With B2GP-PLYP-D3(BJ)//ωB97X-D3(BJ), we obtain for gaseous Ga(OH)(Me-amd)2 (name: bis(N,N'-dimethylacetamidinato)(hydroxo)gallium) (remark: not checked against measurements; the ion is at best metastable) a vertical detachment energy of the rearranged negative ion of 2.40 eV.
With ωB97M-V//ωB97X-D3(BJ), we obtain for gaseous Fe(C2Me2)(CO)4 (name: (2-butyne)tetracarbonyliron) (remark: not checked against measurements) a vertical detachment energy (VDE) of the anion as a loosely bound fragment complex of 2.69 eV.
With PBE0-D3(BJ)//ωB97X-D3(BJ), we obtain for gaseous Cu(acac)(NCMe) (name: (acetonitrile)(acetylacetonato)copper) (remark: not checked against measurements) a vertical detachment energy of the rearranged negative ion of 1.97 eV.
With CCSD(T)//ωB97X-D3(BJ), we obtain for gaseous MoCl(NCMe) (name: (acetonitrile)chloromolybdenum) (remark: not checked against measurements) a vertical detachment energy of the rearranged negative ion of 1.91 eV.